DFT results

1. Al7 Au6 Ca4 Ga1 In2 in #121: DFT (r2SCAN) density 7.322 g/cm³, mean distance to the nearest neighbour 2.709 Å, lattice constant a 6.152 Å, lattice constant c 21.94 Å, mean distance from Ga to its 4 nearest neighbours 2.607 Å, mean distance from Al to its 4 nearest neighbours 2.619 Å
2. As4 Cd2 Mg1 O4 Y4 Zn1 in #121: DFT (LDA) (remark: doubtful: it includes the strain energy of another functional's geometry) energy of mixing from Y2CdZnAs2O2 and Y2CdMgAs2O2 in the P-4m2 structure 1.973 meV/atom
3. barium gold silver germanide BaAuAgGe$_{2}$ in #119, neutral Ge vacancy, relative to the pure elements, supercell of 25 atoms: MACE-MPA-0 (machine-learned potential) formation energy 1.10 eV
4. scandium platinum arsenide Sc$_{2}$Pt$_{8}$As in #123, Ge atom occupying an As lattice site, 1-in-4 replacement: DFT (r2SCAN) substitution energy -0.37 eV
5. Ir4NbSn7 in Immm, close pair: revTPSS (remark: doubtful: it includes the strain energy of another functional's geometry) interaction energy of the pair (negative for attraction) 0.246 eV
6. HfZrAg2 in P4mm, (110) surface, 4.8 Å film: WC (remark: doubtful: it includes the strain energy of another functional's geometry) surface energy 1.79 J/m2
7. intermetallic TaIr in #51, In atom occupying a Ta lattice site (site 1 of 2), 1-in-12 replacement: hybrid DFT (HSE06) (remark: doubtful: it includes the strain energy of another functional's geometry) substitution energy 1.22 eV
8. intermetallic WRh$_{6}$Sn in #123, Mo atom occupying a W lattice site, 1-in-4 replacement: DFT (r2SCAN) lattice constant a 3.872 Å, lattice constant c 7.780 Å, mean distance from the doped site to its 12 nearest neighbours 2.695 Å, change in volume per atom -0.049 %
9. Zr2WMoS8 in Pmm2, neutral S vacancy (next to 2 Mo and 1 Zr), 24-atom cell: r2SCAN+SOC density of states within about 0.4 eV of the Fermi level 0.444 states/eV per atom
10. intermetallic Mg$_{2}$ScPd$_{2}$ in #164, (10$\bar{1}$0) surface, 11.7 Å thick: rev-vdW-DF2 work function 3.84 eV
11. C54-titanium disilicide: WC density of states within about 0.4 eV of the Fermi level 0.362 states/eV per atom
12. intermetallic Hf$_{2}$Ni$_{3}$CuAl$_{2}$ in #156, Fe atom occupying a Ni lattice site (next to 3 Al, 1 Cu, 4 Hf and 3 Ni), with 8.33% iron: DFT-PBEsol density of states within about 0.4 eV of the Fermi level 0.584 states/eV per atom
13. strontium tin oxide Sr$_{4}$Sn$_{4}$O$_{11}$ in #6, Si atom occupying a Sn lattice site (5-fold site), 1-in-8 replacement: GW (G0W0 from HSE06) calculated widest gap near the Fermi level 2.938 eV, calculated gap between filled and empty levels 2.938 eV
14. intermetallic PtPd$_{6}$Cu in #123, neutral Cu vacancy, cell size N$_{atoms}$ = 32: hybrid DFT (HSE06) density of states within about 0.4 eV of the Fermi level 1.064 states/eV per atom
15. mercury zinc telluride Hg$_{2}$Zn$_{3}$Te$_{5}$ in #160, (11$\bar{2}$0) surface, 8.8 Å thick: HSEsol electron affinity 3.74 eV
16. FeIr3 in P4/mmm, Ca substituting for Ir (site 1 of 2), 1 in 24: DFT-PBEsol substitution energy 1.45 eV
17. intermetallic La$_{3}$Ir$_{2}$PtSn$_{3}$ in #157, In atom occupying a Sn lattice site, 1-in-9 replacement: DFT-PBEsol substitution energy 0.44 eV
18. barium rhodium antimonide Ba$_{6}$RhSb$_{2}$ in #157, neutral interstitial Sb, cell size N$_{atoms}$ = 27: vdW-DF3-opt1 density of states within about 0.4 eV of the Fermi level 0.714 states/eV per atom
19. Al2 As1 In2 P3 in #42, neutral interstitial In, cell size N$_{atoms}$ = 32: DFT (r2SCAN) largest shift of a host atom 0.245 Å
20. Cd1 K2 O7 P2 in #15, S atom occupying an O lattice site (site 3 of 4), 1-in-14 replacement: DFT (r2SCAN) lattice constant a 9.833 Å, lattice constant b 5.629 Å, lattice constant c 13.01 Å, mean distance from the doped site to its nearest neighbour 1.959 Å, change in volume per atom 4.222 %
21. intermetallic MgHfCuZn in #216, neutral antisite Zn on the Mg sublattice, relative to the pure elements, supercell of 32 atoms: DFT (r2SCAN) formation energy 0.10 eV
22. marcasite-type osmium ditelluride, (010) surface, 16.0 Å thick: HSEsol electron affinity 4.80 eV
23. Ga4 S1 Se3 in #31, neutral antisite Se on the S sublattice, cell size N$_{atoms}$ = 32: r2SCAN+D3(BJ) mean outward shift of the defect site's first shell of neighbours 0.036 Å, largest shift of a host atom 0.039 Å
24. Ta2W, (001) film, about 10 Å thick: DFT (LDA) work function 4.23 eV
25. intermetallic BaAu$_{2}$AgGa in #119: hybrid DFT (HSE06) density of states within about 0.2 eV of the Fermi level 0.350 states/eV per atom
26. intermetallic Sr$_{2}$AgAl in #11, (100) surface, 11.9 Å thick: DFT (LDA) (remark: doubtful: it includes the strain energy of another functional's geometry) surface energy 0.70 J/m2
27. intermetallic MnPt$_{2}$Cu$_{6}$ in #12: HSEsol (remark: not the ground state) net magnetic moment 0.50 μB/atom
28. intermetallic WCuAl in #151, (11$\bar{2}$0) surface, 8.8 Å thick: hybrid DFT (HSE06) calculated band gap 0.00 eV
29. gallium aluminum nitride GaAl$_{2}$N$_{3}$ in #129, P atom occupying a N lattice site (next to 5 Al and 1 Ga), 1-in-24 replacement: r2SCAN+D3(BJ) substitution energy 5.86 eV
30. intermetallic CaMg$_{5}$Ag$_{2}$ in #71, (100) surface, 7.2 Å thick: DFT-PBEsol density of states within about 0.2 eV of the Fermi level 0.583 states/eV per atom
31. copper gallium tin oxide CuGaSn$_{2}$O$_{6}$ in #146: DFT (LDA) density of states within about 0.4 eV of the Fermi level 0.656 states/eV per atom
32. Hf3Ta4NbC8 in Cm, P substituting for C (site 2 of 8), 1 in 24: DFT (LDA) (remark: doubtful: it includes the strain energy of another functional's geometry) substitution energy 1.18 eV